DFT results

With PET-OMat-S (machine-learned potential), we obtain for tetragonal Hf1 Si1 Ti1 (No. 139) a bulk modulus of 134 GPa.

With PBEsol, we obtain for orthorhombic Pd1 Ta5 (No. 65) a bulk modulus of 213 GPa.

Calculations on trigonal Al2 In1 P2 Sb1 (No. 156) with PBEsol yield a bulk modulus of 62 GPa.

With MACE-MPA-0 (machine-learned potential), we obtain for rhombohedral Cl6 In1 K1 Li2 (No. 148) a bulk modulus of 14 GPa.

Calculations on rhombohedral F6 Hg1 Pd1 (No. 148) with PBEsol yield a bulk modulus of 27 GPa.

Calculations on B2 ScRu (Pm-3m) with r2SCAN yield a bulk modulus of 152 GPa.

With optPBE-vdW, we obtain for Ca2HFCl2 (P-4m2) a bulk modulus of 49 GPa.

Calculations on monoclinic Cd1 Mg1 S2 Se1 Sn1 (No. 8) with PET-OMat-S (machine-learned potential) yield a bulk modulus of 55 GPa.

With rVV10, we obtain for rhombohedral Ac1 Br1 Mg1 Sn1 (No. 166) a bulk modulus of 36 GPa.

With WC, we obtain for tetragonal In2 Ti1 Zn1 (No. 123) (remark: doubtful: differences from other cells or methods may come from unequal k-meshes, smearings or other settings) a bulk modulus of 98 GPa.

With PBEsol, we obtain for monoclinic Ca4 Cd1 Sr1 Te6 (No. 12) a bulk modulus of 41 GPa.

Calculations on tetragonal Ge2 Ru1 (No. 140) with HSE06 yield a bulk modulus of 180 GPa.

Calculations on ZrTaNb2 (Fm-3m) with PBEsol yield a bulk modulus of 161 GPa.

With HSE06, we obtain for trigonal As1 Au1 Pb1 (No. 156) a bulk modulus of 61 GPa.

With PBEsol, we obtain for tetragonal As1 O10 Sb1 Ta2 (No. 81) a bulk modulus of 69 GPa.

Calculations on orthorhombic Al5 As2 P2 Sb1 (No. 44) with PBEsol yield a bulk modulus of 73 GPa.

With MACE-MPA-0 (machine-learned potential), we obtain for monoclinic Ba2 O2 Sb2 Te3 (No. 12) a bulk modulus of 31 GPa.

Calculations on hexagonal Al1 Cd1 Y1 (No. 194) with PBEsol yield a bulk modulus of 72 GPa.

Calculations on orthorhombic Au1 Cd1 Cs1 Se2 (No. 67) with PET-OMAD-S (machine-learned potential) yield a bulk modulus of 19 GPa.

Calculations on triclinic Br1 Cs1 I5 In2 Y1 (No. 1) with PBEsol yield a bulk modulus of 10 GPa.

Calculations on tetragonal Ga1 In1 Sr1 Zn2 (No. 107) with PBEsol yield a bulk modulus of 55 GPa.

With PBEsol, we obtain for Nb6AlIn2C3 (Cm) a bulk modulus of 176 GPa.

Calculations on tetragonal Cu1 Pd3 Sc4 (No. 123) with PBEsol yield a bulk modulus of 117 GPa.

With PBEsol, we obtain for trigonal As1 Ga1 In5 P5 (No. 156) a bulk modulus of 67 GPa.

With PBEsol, we obtain for VWN (P31m) a bulk modulus of 321 GPa.

With PET-OMat-S (machine-learned potential), we obtain for trigonal Al2 Mn7 (No. 164) a bulk modulus of 123 GPa.

Calculations on monoclinic Ag1 Lu1 Se3 Sr1 (No. 12) with PBEsol yield a bulk modulus of 57 GPa.

With PET-OMat-S (machine-learned potential), we obtain for cubic Ga1 Zn1 Zr1 (No. 216) a bulk modulus of 101 GPa.

Calculations on monoclinic Ga1 I4 Na1 Rb2 (No. 10) with PBEsol yield a bulk modulus of 15 GPa.

Calculations on trigonal Ga1 H1 K1 P1 (No. 156) with PET-MAD-S 1.6 (machine-learned potential) yield a bulk modulus of 41 GPa.

With HSE06, we obtain for tetragonal In2 Sb1 Te1 (No. 123) a bulk modulus of 52 GPa.

Calculations on orthorhombic Hg4 Mg1 Se4 Te2 Zn1 (No. 21) with PBEsol yield a bulk modulus of 49 GPa.